A self-supporting film (orientation (001), thickness 2.95 nm) of niobium arsenide (space group I4_1md) (non-symmetric slab, 20 layers of atoms, niobium-terminated upper face decorated with ordered hydrogen adatoms at an areal density of 8.3 nm⁻²) was studied in PBEsol on rescaled r²SCAN geometries (remark: not checked against measurements), where its surface binding energy per adsorbed H atom with respect to ½ H2 (negative if favourable, not ZPE-corrected) equals -0.91 eV. A self-supporting film (orientation (110), thickness 3.11 nm) of copper dialuminide (space group I4/mcm) (atomic layers: 29, termination: Al on both faces, as-cut spacing to next Al layer: 1.35 Å, adsorbate: ordered H on top face, coverage: 4.9 atoms/nm²) was studied in RPBE on rescaled r²SCAN geometries (remark: not checked against measurements), where its surface binding energy per adsorbed H atom with respect to ½ H2 (negative if favourable, not ZPE-corrected) equals -0.21 eV. Within PBEsol on rescaled r²SCAN geometries, a self-supporting film (orientation (110), thickness 1.21 nm) of rhodium metal (space group Fm-3m) (9 atomic layers thick, top surface covered by an ordered hydrogen overlayer at 9.8 atoms nm⁻²) (remark: not checked against measurements) is found to have a surface binding energy per adsorbed H atom with respect to ½ H2 (negative if favourable, not ZPE-corrected) of -0.68 eV.